{"compound": "diamond(111), with one H on each top C atom, after adsorbing 4.6 H per nm²", "system": "removal of one surface atom as CH2(g), 0.88 nm² surface cell", "method": "rev-vdW-DF2//r2SCAN+rVV10", "remark": "not checked against measurements; a rebuilt layer, which a real surface needn't reach; an upper bound", "energy required for removal at the least strongly held site found, any ligands being taken from the surface [eV]": 5.75}